BaAg2Pb [R-3m], on the lattice of BaAg2Ga by DFT-PBEsol → electronic density of states near the Fermi level (within about 0.2 eV) 0.405 states/eV per atom, average electron speed at the Fermi level 6.990 10⁵ m/s
Hf2Ti2VN5 [C2/m], +2% biaxial strain in the (001) plane, other dimensions held by DFT (r2SCAN) → electronic density of states near the Fermi level (within about 0.2 eV) 0.354 states/eV per atom, E(ε) − E(0) 16.48 meV/atom, half-trace of the in-plane stress tensor (compression negative) 12.53 GPa
rock-salt InSb [Fm$\bar{3}$m, no. 225], +0.5% uniaxial deformation along [111] by DFT-PBEsol (remark: doubtful: the k-mesh, or the interpolation on it, may be too coarse) → electronic density of states near the Fermi level (within about 0.2 eV) 0.619 states/eV per atom, average electron speed at the Fermi level 10.09 10⁵ m/s
rhombohedral Ti$_{3}$Nb$_{2}$C$_{2}$N$_{3}$ [R3m, no. 160] by SCAN → electronic density of states near the Fermi level (within about 0.2 eV) 0.414 states/eV per atom
Hf2CoPt3Si4 [C222] by DFT (LDA) (remark: doubtful: the smearing may have much effect on the result) → electronic density of states near the Fermi level (within about 0.2 eV) 0.654 states/eV per atom, spin polarization ratio near the Fermi energy 2.34 %, maximum site-projected spin moment 0.189 μB
monoclinic CoFe$_{3}$B$_{4}$ [Pm, no. 6] by LDA (VWN) → electronic density of states near the Fermi level (within about 0.2 eV) 0.736 states/eV per atom, spin polarization ratio near the Fermi energy -72.67 %, maximum site-projected spin moment 1.197 μB
Mo2PtNi [Pmmm], on the lattice of Fe2PtNi by DFT (r2SCAN) → electronic density of states near the Fermi level (within about 0.2 eV) 0.742 states/eV per atom, average electron speed at the Fermi level 3.844 10⁵ m/s
monoclinic PtPd$_{2}$NiSi$_{4}$ [Pm, no. 6], biaxially strained by -1.6% in the (001) plane by PW91 → electronic density of states near the Fermi level (within about 0.2 eV) 0.297 states/eV per atom, E(ε) − E(0) 5.597 meV/atom, half-trace of the in-plane stress tensor (compression negative) -3.624 GPa
hexagonal WN [P6$_{3}$/mmc, no. 194] by optB86b-vdW → electronic density of states near the Fermi level (within about 0.2 eV) 0.408 states/eV per atom, average electron speed at the Fermi level 7.941 10⁵ m/s
orthorhombic Hf$_{2}$MoRu$_{3}$Si$_{3}$ [Amm2, no. 38] by rev-vdW-DF2 (remark: doubtful: the average over energy may be far from the value at the Fermi level itself, and can even change the other way) → electronic density of states near the Fermi level (within about 0.2 eV) 0.593 states/eV per atom
ZnCo3C [Pm-3m] by DFT (LDA) → electronic density of states near the Fermi level (within about 0.2 eV) 0.812 states/eV per atom, spin polarization ratio near the Fermi energy -54.15 %, VRH shear modulus G 129.5 GPa, Young's modulus E in the Hill approximation 334.0 GPa, elastic modulus C$_{11}$ 521.7 GPa, elastic modulus C$_{12}$ 135.4 GPa
trigonal ReSSe [P$\bar{3}$m1, no. 164] by LDA (VWN) → electronic density of states near the Fermi level (within about 0.2 eV) 0.640 states/eV per atom
monoclinic CSi$_{7}$ [Pm, no. 6], -4.5% uniaxial deformation along [100] by TPSS → electronic density of states near the Fermi level (within about 0.2 eV) 0.076 states/eV per atom
PtPd2Ni3Si3 [Amm2] by DFT-PBE → electronic density of states near the Fermi level (within about 0.2 eV) 0.253 states/eV per atom
monoclinic HfTi$_{2}$NbN$_{4}$ [P2/m, no. 10] by DFT-PBE → electronic density of states near the Fermi level (within about 0.2 eV) 0.436 states/eV per atom
monoclinic SnSi$_{3}$C$_{2}$Ge$_{2}$ [Pm, no. 6], biaxially strained by +1.6% in the (010) plane by rSCAN → electronic density of states near the Fermi level (within about 0.2 eV) 0.048 states/eV per atom
rutile NbO$_{2}$ by r2SCAN+rVV10 → electronic density of states near the Fermi level (within about 0.2 eV) 0.457 states/eV per atom
Mn3Ni3SbP2 [P-6], on the lattice of Mn3Ni3AsP2 by DFT (LDA) → electronic density of states near the Fermi level (within about 0.2 eV) 0.658 states/eV per atom, spin polarization ratio near the Fermi energy -48.61 %, maximum site-projected spin moment 2.564 μB
hexagonal Li$_{2}$Pt [P6$_{3}$/mmc, no. 194] by DFT-PBEsol → electronic density of states near the Fermi level (within about 0.2 eV) 0.140 states/eV per atom
orthorhombic PtGe by DFT (r2SCAN) → electronic density of states near the Fermi level (within about 0.2 eV) 0.237 states/eV per atom
orthorhombic RhCo$_{7}$ [Fmmm, no. 69] by rev-vdW-DF2 → electronic density of states near the Fermi level (within about 0.2 eV) 1.257 states/eV per atom, spin polarization ratio near the Fermi energy -58.49 %, maximum site-projected spin moment 1.685 μB
tetragonal Hg$_{3}$Te$_{2}$S [I4/mmm, no. 139], 3 GPa by DFT (r2SCAN) → electronic density of states near the Fermi level (within about 0.2 eV) 0.454 states/eV per atom
monoclinic ZrHfSiGe [Pm, no. 6] by DFT-PBEsol → electronic density of states near the Fermi level (within about 0.2 eV) 0.218 states/eV per atom
orthorhombic Ti$_{2}$SiGe [Pmmm, no. 47], under biaxial strain of +2.4% in the (100) plane, other dimensions fixed by DFT-PBE → electronic density of states near the Fermi level (within about 0.2 eV) 0.652 states/eV per atom, E(ε) − E(0) 14.09 meV/atom, half-trace of the in-plane stress tensor (compression negative) 5.718 GPa